Calculated properties

| Crystal | Space group | Case | experiment | Theory | Remark | Surface energy σ [J/m2] |
|---|---|---|---|---|---|---|
| Mo₃Ge₂Si₄ | C2/m, No. 12 | (001)-oriented surface, 12.4 Å thick film | - | DFT-PBE | - | 1.7 |
| Pt-Pd-Bi compound PtPd₂Bi₃ | R-3c, No. 167 | (11-20)-oriented surface, 3.7 Å thick film | - | PET-OMAD-S (machine-learned potential) | - | 0.6 |
| polar orthorhombic zirconium(IV) oxide | - | (100)-oriented surface, 5.3 Å thick film | ZrO2 (amorphous): mean surface energy 0.7 J/m² (surface enthalpy, derived from experimental data) | DFT-PBE | doubtful: it includes the strain energy of another functional's geometry | 1.1 |
| ScInO₃ (scandium indium oxide) | R-3, No. 148 | (0001)-oriented surface, 4.7 Å thick film | - | MACE-MPA-0 (machine-learned potential) | - | 1.3 |